According to PBEsol+DMFT, a neutral Al-on-Sc antisite in ScMn2Al5 (I4/mmm) (32-atom cell) has a maximum long-time d-shell magnetic moment in the paramagnetic phase of 2.750 μ_B and an instantaneous d-shell moment (maximum over sites) of 3.095 μ_B.
According to PBEsol+DMFT, rhombohedral HfZrVTe6 (R3) has a maximum long-time d-shell magnetic moment in the paramagnetic phase of 1.863 μ_B, an instantaneous d-shell moment (maximum over sites) of 2.453 μ_B and a mass enhancement m*/m of 2.721.
At the PBEsol+DMFT level, a neutral Mo-on-Pt antisite in Mo2RhPt (P4/mmm) (32-atom cell) shows a maximum long-time d-shell magnetic moment in the paramagnetic phase of 0.148 μ_B and an instantaneous d-shell moment (maximum over sites) of 1.771 μ_B.
At the PBEsol+DMFT level, Sr substituting for Y in Y2MnGa8 (Cmmm) (1 in 6) shows a maximum long-time d-shell magnetic moment in the paramagnetic phase of 1.986 μ_B and an instantaneous d-shell moment (maximum over sites) of 2.602 μ_B.
According to PBEsol+DMFT, the Hg_Al defect in tetragonal MnAl (P4/mmm) (1 in 16) has a maximum long-time d-shell magnetic moment in the paramagnetic phase of 2.409 μ_B and an instantaneous d-shell moment (maximum over sites) of 2.856 μ_B.
At the PBEsol+DMFT level, Sb substituting for Fe in Li2FeSiO4 (Pmn21) (1 in 4) shows a maximum long-time d-shell magnetic moment in the paramagnetic phase of 3.881 μ_B and an instantaneous d-shell moment (maximum over sites) of 3.898 μ_B.
According to PBEsol+DMFT, hexagonal Hf4CrN3 (P6_3/mmc) has a maximum long-time d-shell magnetic moment in the paramagnetic phase of 3.244 μ_B and an instantaneous d-shell moment (maximum over sites) of 3.596 μ_B.
At the PBEsol+DMFT level, a (110)-oriented tetragonal Ta3Ni2 surface (I4/mmm) (4.5 Å film) shows a maximum long-time d-shell magnetic moment in the paramagnetic phase of 0.055 μ_B, an instantaneous d-shell moment (maximum over sites) of 1.034 μ_B and a mass enhancement m*/m of 1.079.